Task: estimate the r²SCAN result for an O atom (bonded to 1 In and 2 Ga; 2.71 Å from the defect) at an O vacancy holding one H (charge +1; as H on metal; the missing O was bonded to 1 In, 2 Ga and 1 Zn; nearest metals Ga at 1.9 Å, Zn at 2.1 Å, In at 2.3 Å, Ga at 2.5 Å and Ga at 2.9 Å) in InGaZnO4 in the amorphous phase (remark: such values missed their lab check; a learned potential made the glass).
Answer: NQCC C_Q for ¹⁷O 5.44 MHz and electric field gradient asymmetry parameter 0.34